DFT results

Task: estimate the DFT-HSE06 result for CsIO3 (R3m) (on the lattice of RbIO3).
Answer: lowest optical phonon at the zone centre (negative if imaginary) 85.76 cm⁻¹

Q: What does DFT-r2SCAN give for Br4K2RbTl (P2/m) (+3.6% equibiaxial strain in (001))?
A: The lowest optical phonon at the zone centre (negative if imaginary) is 28.95 cm⁻¹, the mean electronic relative permittivity is 2.799 and the long-wavelength refractive index (mean over directions) is 1.673.

Q: What does DFT-PBEsol give for SSc2 (P-3m1) (+1.2% uniaxial deformation along [1-100])?
A: The lowest optical phonon at the zone centre (negative if imaginary) is 179.5 cm⁻¹.

Task: estimate the MACE-MPA-0 (machine-learned potential) result for D022 MoNi3.
Answer: lowest optical phonon at the zone centre (negative if imaginary) 164.3 cm⁻¹

Q: What does PET-MAD-S 1.6+D3(BJ) (machine-learned potential) give for Fr2CuAgTiS4 (C222)?
A: The lowest optical phonon at the zone centre (negative if imaginary) is 23.76 cm⁻¹.

Task: estimate the DFT-HSE06 result for GeNbTi (I4/mmm).
Answer: lowest optical phonon at the zone centre (negative if imaginary) 122.0 cm⁻¹

Task: estimate the DFT-r2SCAN result for CdSe3Zn2 (P3m1) (4.5 GPa).
Answer: lowest optical phonon at the zone centre (negative if imaginary) 30.42 cm⁻¹

Q: What does DFT-r2SCAN give for 2H-CuO2Y (P6_3/mmc) (+1.6% uniaxial deformation along [0001])?
A: The lowest optical phonon at the zone centre (negative if imaginary) is 43.66 cm⁻¹, the mean electronic relative permittivity is 4.618 and the long-wavelength refractive index (mean over directions) is 2.149.

Q: What does PET-OMAD-S (machine-learned potential) give for Ga5InSb6 (R3) (+2% equibiaxial strain in (0001))?
A: The lowest optical phonon at the zone centre (negative if imaginary) is 37.18 cm⁻¹.

Task: estimate the DFT-HSE06 result for 3C-BaO3Os (12 GPa).
Answer: lowest optical phonon at the zone centre (negative if imaginary) 141.1 cm⁻¹

Task: estimate the DFT-r2SCAN result for GaRhSr (P4/nmm).
Answer: lowest optical phonon at the zone centre (negative if imaginary) 93.06 cm⁻¹

Task: estimate the DFT-r2SCAN result for AuK5O2Se (P4/mmm) (fixed K5AuO2Te cell).
Answer: lowest optical phonon at the zone centre (negative if imaginary) 54.56 cm⁻¹

Task: estimate the DFT-HSE06 result for GaInTe4Zn (I-4).
Answer: lowest optical phonon at the zone centre (negative if imaginary) 54.09 cm⁻¹

Task: estimate the DFT-PBEsol result for AsB2P (P-4m2).
Answer: lowest optical phonon at the zone centre (negative if imaginary) 245.0 cm⁻¹

Q: What does DFT-r2SCAN give for SrCaAgBi (F-43m)?
A: The lowest optical phonon at the zone centre (negative if imaginary) is 56.12 cm⁻¹.

Q: What does DFT-r2SCAN give for Be2CdS5Zn2 (R3m) (fixed Be2CdZn2Se5 cell)?
A: The lowest optical phonon at the zone centre (negative if imaginary) is 44.05 cm⁻¹, the mean electronic relative permittivity is 5.244, the long-wavelength refractive index (mean over directions) is 2.290 and the birefringence (extraordinary less ordinary index) is 0.054.

Task: estimate the MACE-MPA-0 (machine-learned potential) result for PdAuSn4 (P4/mmm).
Answer: lowest optical phonon at the zone centre (negative if imaginary) 49.55 cm⁻¹

Task: estimate the DFT-PBEsol result for SeV3 (Pm-3n).
Answer: lowest optical phonon at the zone centre (negative if imaginary) 158.5 cm⁻¹

Q: What does DFT-PBEsol give for ordered MoGe0.5Si1.5 (P4/mmm)?
A: The lowest optical phonon at the zone centre (negative if imaginary) is 164.5 cm⁻¹, the resistivity from phonons at 300 K (in the basal plane) is 19.84 μΩ cm, the resistivity from phonons at 300 K (along c) is 13.91 μΩ cm, the electron-phonon coupling constant λ is 0.097 and the electrons' mean free path at 300 K is 32.12 nm.

Task: estimate the DFT-PBEsol result for ordered Mg0.25Cd0.5Zn0.25Se (Pmm2).
Answer: lowest optical phonon at the zone centre (negative if imaginary) 40.43 cm⁻¹

Task: estimate the PET-MAD-S 1.6 (machine-learned potential) result for Sb4SSe5 (C2/m).
Answer: lowest optical phonon at the zone centre (negative if imaginary) -126.6 cm⁻¹

Q: What does DFT-PBEsol give for wolframite-type MoNiO4 (-1.2% uniaxial deformation along [100]) (remark: not the ground state)?
A: The lowest optical phonon at the zone centre (negative if imaginary) is 113.7 cm⁻¹.

Task: estimate the PET-OMat-S (machine-learned potential) result for InMgSc2 (P4/mmm).
Answer: lowest optical phonon at the zone centre (negative if imaginary) 128.6 cm⁻¹

Task: estimate the DFT-PBEsol result for Au2BrCs3 (Immm) (2 GPa).
Answer: lowest optical phonon at the zone centre (negative if imaginary) 15.67 cm⁻¹